Computed values

Compound & Case & Theory & Remark & Energy of the adsorbed products relative to the separated reactants [eV] \\
\hline
clean cobalt (0001) surface & reaction Ru(tmm)(CO)3 → Ru(tmm)(CO)2* + CO* (Ru(tmm)(CO)3 = tricarbonyl(trimethylenemethane)ruthenium) at a full inhibitor layer of aniline (bound by aniline → C6H6N* + ½ H2; 2.0 per nm²), less one molecule per cell,, lateral cell area: 1.47 nm² & r2SCAN+rVV10 & not checked against measurements & -3.56 \\